Calculated properties

compound; space group; functional; result
ordered Hf0.8Zr0.2N; I4/mmm, No. 139; MACE-MPA-0 (machine-learned potential); bulk modulus 276 GPa
Re1 S4 V1; P-6m2, No. 187; PBE+D3(BJ); density of states within about 0.4 eV of the Fermi level 0.734 states/eV per atom